According to r²SCAN, the recoil ejection of Cl from the surface of reconstructed bare m-HfO₂ (001), with O swapped for 2 Cl at 0.9 nm⁻² (outermost Cl atom with 1 Cl-Hf bond to the surface, recoil along the outward surface normal, 1.06 nm² cell, 0 K) has a chlorine–hafnium bond length to the surface before the kick of 2.38 Å, a QTAIM charge of the kicked Cl atom prior to the kick of -0.65 e and a mean Bader charge on the bonded Hf neighbors before the kick of 2.50 e. According to LDA, rock salt GaN with Zn on 4.17% of the cation sites and Ge on 4.17% of the cation sites (stress-free, one quasi-random Ga44Zn2Ge2N48 cell) (remark: the same calculation in r2SCAN+rVV10 missed its lab check) has an E − E_wz of 861.7 meV per formula unit. According to HSE06 on r²SCAN geometries, a Zn atom (bonded to 4 O; 3.91 Å from the defect) at an O vacancy with one H 2.3 Å away (charge -1; as H on metal; the missing O was bonded to 1 Ga and 3 Zn; the metals nearest to the vacant site are Zn at 1.3 Å, Ga at 1.5 Å, Zn at 2.0 Å, Zn at 2.4 Å and Zn at 3.5 Å) in amorphous gallium-zinc oxide (1:5 Ga:Zn) (remark: such values missed their lab check; a learned potential made the glass; metals trap two of the electrons, and in HSE06 such forms are almost never as stable as charge +1) has a zinc-67 quadrupolar coupling C_Q of -15.0 MHz. At the HSE06 level, a substitutional Re impurity at the Si site in zinc-blende Si₀.₅Ge₀.₅ (ordered alloy, ground-state structure in each charge state) (remark: not checked against measurements) shows a lowest principal elastic dipole moment at charge 0 (positive sign: defect expands the lattice) of 1.4 eV, an intermediate principal elastic dipole component, charge 0 (sign convention: positive = expansive) of 1.4 eV and a P_1 in the 0 charge state (elastic dipole principal values ordered P_1 ≥ P_2 ≥ P_3, positive for dilatation of the crystal) of 2.6 eV. According to DD-r²SCAN + one-dimensional multiphonon theory with HSE06 coupling, the H–Ge complex (Hᵢ–Ge(Si)) in beta-Si₃N₄ [#176] (μ_tot(q = +1) = 0 μB, μ_tot(q = 0) = 1 μB) (remark: it has rearranged away from the named sites; one charge is never the lowest (negative U); one vibration describes it poorly; the carrier changes its orbital on the way; such values missed their lab check badly, and real capture can be far faster) has a hole-capture cross section of the 0 charge state at 300 K, direct multiphonon process of 2.1e-20 cm². According to TASK, Sb on Si's site near the interface of SiO2 on Si(001) (model 3) (a-SiO₂ side, 1.2 Å from interface 2, site with 4 O nearest neighbors) (remark: one site in one model; includes a wider rearrangement of the stack; not converged with the cell's size; the same calculation in HSE06 missed its lab check) has an ε(+1/0) − E_VBM, Si of 0.25 eV and an ε(0/-1) − E_VBM, Si of 0.54 eV. At the r²SCAN+rVV10 level, the band of the rock of CH3 bonded to Al (the lower in wavenumber of 2 such; 2 modes per cell) at the reacting site after the step Hf-O-H* + AlMe3 → Hf-O-AlMe2* + CH4 (earlier: HfCl4 binds at O-H and loses Cl as HCl, then H2O replaces the grafted group's Cl with OH, releasing HCl (three times)) on low-cristobalite SiO₂(101) (single-silanol coverage: 4.9 nm⁻²) (supercell cross-section 1.6 nm²) (remark: not checked against measurements; the product may have lower forms) shows a per-cell infrared absorption intensity for light polarized normal to the surface of 6.4 km/mol. According to r²SCAN, Na_i at the C-terminated core of the 90° Shockley partial in cubic SiC [#216] (Burgers vector 1/6⟨112⟩, line along ⟨110⟩, glide plane (111), core structure: glide set, with the double-period reconstruction, one defect per 12.3 Å of line) (remark: this method missed its lab check in Si) has a binding energy to the dislocation in charge state +1 (positive = attractive) of 3.35 eV.